Calculations on YbP$_2$O$_6$ in No. 9 with r2SCAN yield an average Bader volume of Yb of 15.7 Å³, an average Bader volume of P of 2.9 Å³ and an average Bader volume of O of 16.1 Å³.
With r2SCAN, we obtain for SrCu$_9$Ga$_4$ in No. 140 a ρλ along the worst axis of 15.3 ×10⁻¹⁶ Ω m².
With r2SCAN, we obtain for Sc6RhTe2 in P-62m an optical reflectivity R at 450 nm of 38 %, an optical reflectivity R at 550 nm of 42 %, an optical reflectivity R at 633 nm of 52 % and an optical reflectivity R at 650 nm of 53 %.
With r2SCAN+U+rVV10, we obtain for CsKCoBr$_4$ in No. 11 a m$_h$* along b of 2.3 m0, a m$_h$* (∥ a) of 4.7 m0 and a hole effective mass m$_h$* normal to the (001) plane of 19 m0.
With r2SCAN, we obtain for Sc$_2$RhZn in No. 51 an electronic density of states at the Fermi level N(E$_F$) of 0.53 per eV per atom.
Calculations on KLi2AsS4 in I-42m with r2SCAN yield an electron band mass of 0.64 m0.
Calculations on La4BiAs2Se in P2/m with r2SCAN+rVV10 yield a single-crystal elastic constant C44 of 54.4 GPa, a single-crystal elastic constant C55 of 54.9 GPa, a single-crystal elastic constant C66 of 41.1 GPa, a single-crystal elastic constant C15 of -21.7 GPa, a single-crystal elastic constant C25 of 20.2 GPa and a single-crystal elastic constant C35 of -0.1 GPa.
Calculations on C$_3$H$_3$MnNaO$_6$ in No. 198 with r2SCAN+U+rVV10 yield a nearest-neighbour H–C distance of 1.11 Å, a nearest-neighbour C–O distance of 1.25 Å, a nearest-neighbour Mn–O distance of 2.19 Å and a nearest-neighbour Na–O distance of 2.32 Å.